## LaAlSi (I41md), neutral Al vacancy, 30-atom cell, from the pure elements
TPSS results
remark: doubtful: it includes the strain energy of another functional's geometry
formation energy: 1.27 eV

## CSi4 (C2/m), neutral Si vacancy (site 2 of 4), 30-atom cell, Si-rich
r²SCAN+rVV10 results
formation energy: 1.18 eV

## GaAl4Sb5 (R3m), neutral Ga vacancy, 40-atom cell, from the pure elements
LDA results
remark: doubtful: it includes the strain energy of another functional's geometry
formation energy: 2.55 eV

## SnGe6Si (P3m1), neutral native germanium interstitial, vs. pure elements, 32 atoms/cell
LDA results
remark: doubtful: it includes the strain energy of another functional's geometry
formation energy: 2.33 eV

## Mo6GaAl (Pm-3), neutral Al vacancy, 32-atom cell, from the pure elements
PBEsol results
formation energy: 3.80 eV

## PbSi2C3 (P63mc), neutral lead vacancy, vs. pure elements, 36 atoms/cell
PBEsol results
remark: doubtful
formation energy: -0.27 eV

## HfGeTe4 (Cmc21), neutral tellurium vacancy (site 2 of 4), vs. pure elements, 36 atoms/cell
MACE-MPA-0+D3(BJ) (machine-learned potential) results
formation energy: 0.86 eV

## α-ZrSi (Pnma), neutral Si interstitial, 32-atom cell, Si-rich
r2SCAN results
remark: doubtful: it includes the strain energy of another functional's geometry
formation energy: 4.71 eV

## CdHgTe2 (P3m1), neutral Cd vacancy, 36-atom cell, from the pure elements
LDA results
remark: doubtful: it includes the strain energy of another functional's geometry
formation energy: 2.53 eV

## La4Se3O4 (Amm2), neutral lanthanum vacancy (site 2 of 3), vs. pure elements, 33 atoms/cell
PBEsol results
remark: doubtful
formation energy: 9.85 eV

## ZrN (Cmcm), neutral zirconium vacancy, biaxially strained by +2.25% in the (10-10) plane, supercell of 32 atoms, zirconium-rich
LAK results
remark: doubtful: it includes the strain energy of another functional's geometry
formation energy: 3.63 eV

## HfTiN2 (P-6m2), neutral interstitial hydrogen atom, vs. pure elements, 36 atoms/cell
PBEsol results
formation energy: 0.71 eV